Simulation summary

surface reaction MoO₂I₂(ads) + Al(ads) → MoO₂I(ads) + AlI(ads) on Mo(321) bearing 5.4 preadsorbed Al per nm², periodic surface cell of 1.11 square nanometres / harmonic transition-state theory on rev-vdW-DF2 (remark: this method missed its lab check on clean surfaces' barriers; it may split as it lands; may be too fast, as any rise to the separated fragments isn't counted) / log10 of the forward rate coefficient in s⁻¹ per surface site at 200 °C, for unit coverages of the reactants 11.0 / log10 of the forward rate coefficient in s⁻¹ per surface site at 300 °C, for unit coverages of the reactants 11.3 / log10 of the forward rate coefficient in s⁻¹ per surface site at 400 °C, for unit coverages of the reactants 11.5
reaction Rh(hfac)(CO)2* + O* → Rh(CO)2* + CF3C(O)2CHC(CF3)O* on Rh(111), hfac: hexafluoroacetylacetonate / harmonic transition-state theory on rev-vdW-DF2 (remark: this method missed its lab check on barriers; the saddle is only one stage's, and another may be higher; DFT didn't follow the whole path) / log10 of the forward rate coefficient in s⁻¹ per surface site at 200 °C, for unit coverages of the reactants -1.3 / log10 of the forward rate coefficient in s⁻¹ per surface site at 300 °C, for unit coverages of the reactants 1.1 / log10 of the forward rate coefficient in s⁻¹ per surface site at 400 °C, for unit coverages of the reactants 2.7 / log10 kb (s⁻¹ per site, unit coverages) at 300 °C 9.7
the reaction CH2C(C)C(CHC)CHCHCC* → CCHCCHCHCC* + CH2CC* on Ru(10-11) / harmonic transition-state theory on r2SCAN+rVV10//rev-vdW-DF2 (remark: the same calculation in rev-vdW-DF2 missed its lab check on barriers) / log10 of the forward rate constant in s⁻¹ at 200 °C 5.4 / log10 of the forward rate constant in s⁻¹ at 300 °C 6.6 / log10 of the forward rate constant in s⁻¹ at 400 °C 7.5 / log10 kb (s⁻¹ per site, unit coverages) at 300 °C 0.7
splitting of adsorbed SiBrCl₂ into adsorbed SiBrCl and one chlorine adatom on the silicon-terminated (101̄1) plane of hexagonal MoSi₂ / harmonic transition-state theory on optB88-vdW//rev-vdW-DF2 (remark: the same calculation in rev-vdW-DF2 missed its lab check on barriers; the surface itself rearranges) / log10 of the forward rate constant in s⁻¹ at 200 °C 9.3 / log10 of the forward rate constant in s⁻¹ at 300 °C 9.9 / log10 of the forward rate constant in s⁻¹ at 400 °C 10.4 / log10 kb (s⁻¹ per site, unit coverages) at 300 °C 2.9
reaction Ir(acac)(CO)2* + O* → Ir(CH3C(O)CC(CH3)O)(CO)2* + OH* on Ir(111) precovered with 7.4 O per nm², 1.61 nm² cell, acac: acetylacetonate / harmonic transition-state theory on rev-vdW-DF2 (remark: this method missed its lab check on clean surfaces' barriers; may be too fast, as any rise to the separated fragments isn't counted) / log10 of the forward rate coefficient in s⁻¹ per surface site at 200 °C, for unit coverages of the reactants -4.6 / log10 of the forward rate coefficient in s⁻¹ per surface site at 300 °C, for unit coverages of the reactants -1.8 / log10 of the forward rate coefficient in s⁻¹ per surface site at 400 °C, for unit coverages of the reactants 0.2
the reaction HF* + O* → OH* + F* on Cu(111) / harmonic transition-state theory on rev-vdW-DF2 (remark: this method missed its lab check on barriers; a lower minimum lies just before the saddle) / log10 of the forward rate coefficient in s⁻¹ per surface site at 200 °C, for unit coverages of the reactants 13.0 / log10 of the forward rate coefficient in s⁻¹ per surface site at 300 °C, for unit coverages of the reactants 13.1 / log10 of the forward rate coefficient in s⁻¹ per surface site at 400 °C, for unit coverages of the reactants 12.9